Calculations on an ordered monolayer of the phosphonic acid C10H6F17O3P (R-PO(OH)2 → RPO3H* + H*, R = 1H,1H,2H,2H-perfluorodecyl, H* on a surface anion) on bare β-Ga2O3(010) with rev-vdW-DF2 (remark: not checked against measurements; the uncoated surface has a lower, rebuilt form; a small difference, which magnifies errors; at one density or more, protons moved, so the layer isn't quite the equation's product; at one density or more, includes a rearrangement of the surface) yield a reaction energy per additional molecule as coverage goes from 1.46 to 2.91 nm⁻² (negative if favourable) of -3.9 eV.